Simulation summary

orthorhombic CuInSSe [I2<sub>1</sub>2<sub>1</sub>2<sub>1</sub>, no. 24], -4.5% biaxial strain in the (001) plane, other dimensions held
functional: MACE-MPA-0 (machine-learned potential)
elastic strain energy: 41.99 meV per atom
mean in-plane stress σ<sub>∥</sub> (positive = tensile): -7.018 GPa

Au3Cu [Pm-3m], +1.5% biaxial strain in the (001) plane, other dimensions held
functional: PET-OMat-S (machine-learned potential)
elastic strain energy: 6.256 meV per atom
mean in-plane stress σ<sub>∥</sub> (positive = tensile): 3.929 GPa

trigonal CoAg<sub>2</sub>Al [P3m1, no. 156], +1.5% uniaxial strain along [11-20]
functional: PET-OMat-S (machine-learned potential)
elastic strain energy: 0.972 meV per atom
uniaxial tensile stress (negative in compression): 1.295 GPa

orthorhombic MnFe<sub>2</sub>PdB<sub>2</sub> [Cmm2, no. 35], +1% biaxial strain in the (100) plane
functional: PET-OMat-S (machine-learned potential)
elastic strain energy: 1.923 meV per atom
mean in-plane stress σ<sub>∥</sub> (positive = tensile): 3.081 GPa